crystal & space group & theory & remark & calculated energy band gap [eV] & expt. \\
\hline
Li$_3$Mn$_2$SnAs & P4/nmm, no. 129 & r²SCAN & - & 0.14 & - \\
KNaZnO2 & C2/c & HSE & - & 3.45 & - \\
Li3BN2 & P21/c & r2SCANh & - & 4.72 & - \\
CsPbPS$_4$ & Pnma, no. 62 & r²SCAN & - & 2.80 & - \\
GdU$_4$N$_5$ & P2$_1$/m, no. 11 & r²SCAN & - & 0.00 & - \\
YCoSi$_2$ & Cmcm, no. 63 & GGA-PBEsol & - & 0.00 & - \\
AuTeCl$_7$ & P$\bar{1}$, no. 2 & HSE & - & 2.78 & - \\
Li3Ta2S4Cl & R-3m & r²SCAN & - & 1.16 & - \\
ordered In$_{0.2}$Al$_{0.8}$P & R3m, no. 160 & HSE & - & 1.78 & - \\
Mg(SO$_3$F)$_2$·2H$_2$O & P2$_1$/c, no. 14 & DD-r2SCANH & - & 11.35 & - \\
KTlF4 & I41/a & HSE & - & 4.46 & - \\
Li$_2$Mn$_2$Hg$_{13}$O$_3$ & Pm, no. 6 & r²SCAN & - & 0.00 & - \\
Cs2MgHgF6 & Fm-3m & HSEsol & - & 5.09 & - \\
Cr$_3$WO$_6$ & R3, no. 146 & HSE & - & 1.75 & - \\
NaAuBr4 & P-1 & HSE & - & 1.89 & - \\
CsRb$_2$P & P6$_3$mc, no. 186 & HSE & - & 0.52 & - \\
Cs2SF6 & P4mm & HSE & - & 4.78 & - \\
Ba$_2$ZnP$_2$ & Ibam, no. 72 & DD-RSH-CAM with spin-orbit coupling & - & 1.31 & - \\
Li5NS & P4/mmm & HSE & - & 2.49 & - \\
IrTe$_2$I & Pca2$_1$, no. 29 & HSE & - & 1.40 & - \\
Mg$_2$ZnP$_2$ & Cm, no. 8 & HSEsol & - & 1.55 & - \\
Cs$_5$SeI$_3$ & P4/mmm, no. 123 & r2SCAN+rVV10 & - & 0.75 & - \\
Pr$_4$MnFe$_3$Si$_4$ & P$\bar{4}$m2, no. 115 & r²SCAN & 4f levels left out & 0.00 & - \\
MgSb$_2$O$_4$ & I4/mmm, no. 139 & HSE & - & 1.98 & - \\
Tl$_3$TaS$_4$ & I$\bar{4}$3m, no. 217 & HSE & - & 3.29 & band gap 2.6 eV \\
LaTh$_2$FeSb$_6$ & C2, no. 5 & r²SCAN & - & 0.00 & - \\
LiZnMn$_2$S$_4$ & I$\bar{4}$, no. 82 & r²SCAN & - & 0.00 & - \\
CaTeO$_3$ & P2$_1$, no. 4 & DD-r2SCANH with spin-orbit coupling & - & 5.76 & - \\
KLaSe$_2$ & R$\bar{3}$m, no. 166 & DD-r2SCANH with spin-orbit coupling & - & 3.54 & - \\
Tl2HgSb2Te5 & R3m & HSE & - & 0.82 & - \\
wurtzite MgSe & - & HSE & - & 3.64 & MgSe (zinc blende, F-43m): band gap 4.05 eV (300 K) \\
NaLiSnTe$_2$ & P4/nmm, no. 129 & HSE & - & 1.02 & - \\